Computed values

[r2SCAN molecular dynamics] initially bare TiN(100), then modified (N replaced by O: 2.8 per nm²), recoil ejection of Ti from the surface, kick along the outward normal to the Ti atom, which has 3 Ti-N and 2 Ti-O bonds to the surface and lies 0.22 Å below the highest atom, 0.71 nm² cell at 0 K (remark: not checked against measurements; the free atom's calculated spin isn't the real one's): estimated final outward KE of ejected Ti following a recoil of 8.224 eV = 0.30 eV, estimated final outward KE of ejected Ti following a recoil of 11.79 eV = 3.77 eV
[r2SCAN] Ag₃Sn (space group Pmmn, No. 59), D0a, cell axes b < c < a, (010) plane sheared toward [100], stress-free in all other components (remark: this method missed its lab check): ideal shear strength (ISS) taken as the first peak in true stress = 2.66 GPa, ratio of ideal shear strength to shear modulus = 0.083
[LC-ωPBE-D3(BJ)/SMD//B3LYP-D4] reaction of the OH⁻ anion with Ge(OH)–OGeOH (model compound for GeO) that cleaves the Ge–O linkage in water, plus 3 explicit H2O, etchant conc. 1 M, proceeding associatively on a path other than the lowest found (remark: this method missed its lab check; rough, as a constrained structure stands in for a saddle): maximum Gibbs energy rise from the reactants or any minimum to a later transition state at 25 °C = 81.5 kJ mol⁻¹
[HSE06-D3//r2SCAN+rVV10] O3 adsorbed on bare Ge(111), with adatoms and rest atoms (2×2), coverage 0.60 per nm², intact (remark: the same calculation in r2SCAN+rVV10 missed its lab check; at best metastable, as a reacted form is lower in r2SCAN+rVV10; a bond of the surface opens): adsorbate binding energy E_b (more negative = stronger binding) = -2.86 eV
[HSE06] zircon (ZrSiO₄), complex formed by a fluorine atom occupying an oxygen lattice site and an aluminum atom occupying a silicon lattice site, charge -1, spin 1/2, about Cs symmetry, nucleus: Zr with 7 O at 2.16 to 2.34 Å and 1 F at 2.25 Å, with the most spin (remark: hardly checked against measurements for such a metal; the orbital term is left out, and may be large; the isotropic part lacks core polarization): ⁹¹Zr dipolar hyperfine term T (A∥ = a_iso + 2T) = 27.9 MHz
[HSE06 on r2SCAN geometries] amorphous InGaO_x (In/Ga = 2/1), O atom (bonded to 3 In and 1 Ga; 3.40 Å from the defect) at interstitial H (charge -1; as a hydroxyl; nearest metals In at 2.6 Å, In at 2.6 Å, In at 2.6 Å, Ga at 2.8 Å and In at 2.9 Å) (remark: such values missed their lab check; a learned potential made the glass; it may ionize in a larger cell; metals trap two of the electrons, and in HSE06 such forms are almost never as stable as charge +1): ¹⁷O quadrupolar coupling constant C_Q = -1.86 MHz
[LAK on r2SCAN geometries] amorphous GaZnO_x (Ga/Zn = 2/1), Ga atom (bonded to 4 O; 3.31 Å from the defect) at an O vacancy (charge 0; the missing O was bonded to 2 Ga and 1 Zn; nearest metals Ga at 1.4 Å, Ga at 1.6 Å, Zn at 2.4 Å, Ga at 3.1 Å and Ga at 3.3 Å) (remark: such values missed their lab check; a learned potential made the glass): ⁷¹Ga NMR quadrupolar coupling parameter C_Q = -15.8 MHz
[r2SCAN] amorphous oxide with a metal composition of In:Ga:Zn = 1:1:4, O atom (bonded to 1 Ga and 3 Zn; 3.29 Å from the defect) at interstitial H (charge +1; as a hydroxyl; nearest metals Zn at 2.3 Å, Ga at 2.6 Å, Ga at 2.7 Å, In at 2.9 Å and Zn at 2.9 Å) (remark: not checked against measurements; a learned potential made the glass; without the cell's charged background, about 0.2 eV higher per unit of positive charge; with the core hole its sign may differ): initial-state O 1s core-level binding energy shift relative to the O average in the defect-free film = 0.41 eV, O 1s BE shift (initial state only, same atom, defective minus pristine) = 0.09 eV